Formula; Case; Method; Highest Hirshfeld spin population ρ_spin of an individual monatomic O ligand on the central Re; Unpaired spin population on the hydroxyl ligand from Hirshfeld analysis
gaseous ReO3(OH)⁺; doublet, cation of: hydroxotrioxorhenium; ωB97X-D3(BJ); 0.87; -0.02